cubic NiCu2 [Fm-3m]; DFT-PBEsol; lowest zone-centre optic mode frequency (negative when imaginary): 205.6 1/cm